First-principles data

DFT (LDA) predicts that the (10-10) face of CuNi<sub>3</sub>Co<sub>3</sub> (space group #176) (11.3 Å thin film) (remark: doubtful: it includes the strain energy of another functional's geometry) has a surface energy of 3.33 J m-2.
SevenNet-0 (machine-learned potential) predicts that the (10-11) face of SnNi (space group #191) (8.3 Å thin film) has a surface energy of 1.03 J m-2.
DFT-PBEsol predicts that the (10-11) face of Ru<sub>7</sub>Ta<sub>6</sub> (space group #166) (8.7 Å thin film) has a surface energy of 2.85 J m-2.
DFT-r2SCAN predicts that the (100) face of Al<sub>2</sub>Zn<sub>2</sub>Ca (space group #139) (4.1 Å thin film) has a surface energy of 1.14 J m-2.